Relaxed structures from a DFT study of PtF6 adsorbed on Pt(111)

They can include metastable forms and reference structures, such as a clean host or a free molecule. Learned potentials proposed many of the starting structures, and made any amorphous part.

A slab (F6Pt77), relaxed in rev-vdW-DF2 with the first 38 atoms held:
83
Lattice="12.1874 0 0 -6.0937 10.5546 0 0 0 25" pbc="T T F"
Pt 0 0 6
Pt 4.811 0.555 6
Pt 9.622 1.111 6
Pt 2.245 1.667 6
Pt 7.056 2.222 6
Pt -0.321 2.777 6
Pt 4.49 3.333 6
Pt 9.301 3.889 6
Pt 1.924 4.444 6
Pt 6.735 5 6
Pt -0.641 5.555 6
Pt 4.169 6.111 6
Pt -3.207 6.666 6
Pt 1.604 7.222 6
Pt 6.414 7.777 6
Pt -0.962 8.333 6
Pt 3.849 8.888 6
Pt -3.528 9.444 6
Pt 1.283 9.999 6
Pt 3.207 0.37 8.283
Pt 8.018 0.926 8.283
Pt 0.641 1.481 8.283
Pt 5.452 2.037 8.283
Pt 10.263 2.592 8.283
Pt 2.886 3.148 8.283
Pt 7.697 3.703 8.283
Pt 0.321 4.259 8.283
Pt 5.132 4.814 8.283
Pt -2.245 5.37 8.283
Pt 2.566 5.925 8.283
Pt 7.377 6.481 8.283
Pt 0 7.036 8.283
Pt 4.811 7.592 8.283
Pt -2.566 8.147 8.283
Pt 2.245 8.703 8.283
Pt -5.132 9.258 8.283
Pt -0.321 9.814 8.283
Pt 4.49 10.369 8.283
Pt 6.42 0.73 10.534
Pt 11.224 1.295 10.53
Pt 3.85 1.845 10.54
Pt 8.659 2.401 10.534
Pt 1.28 2.959 10.533
Pt 6.094 3.505 10.529
Pt -1.283 4.07 10.54
Pt 3.531 4.619 10.534
Pt 0.967 5.738 10.533
Pt 3.213 7.401 10.539
Pt 0.652 8.512 10.529
Pt 2.895 10.181 10.533
Pt 1.611 0.175 10.554
Pt 8.345 5.187 10.553
Pt 5.781 6.296 10.553
Pt -1.608 6.846 10.554
Pt -4.165 7.958 10.573
Pt 5.463 9.06 10.555
Pt -1.929 9.623 10.554
Pt -0.017 0.032 12.814
Pt 4.845 0.577 12.826
Pt 9.626 1.107 12.836
Pt 2.252 1.703 12.828
Pt 7.069 2.214 12.835
Pt -0.31 2.778 12.837
Pt 4.495 3.335 12.836
Pt 9.316 3.85 12.828
Pt 1.931 4.446 12.835
Pt 6.729 4.957 12.813
Pt -0.604 5.536 12.826
Pt 4.149 6.094 12.826
Pt -3.171 6.625 12.847
Pt 1.614 7.218 12.838
Pt 6.377 7.768 12.847
Pt -0.913 8.337 12.812
Pt 3.825 8.899 12.829
Pt -3.504 9.488 12.845
Pt 1.295 10.001 12.835
F -3.159 6.605 14.988
F 6.36 7.764 14.99
F -3.494 9.496 14.988
Pt -4.158 7.954 16.108
F 7.404 6.504 17.161
F -2.587 8.133 17.158
F -5.097 9.222 17.164
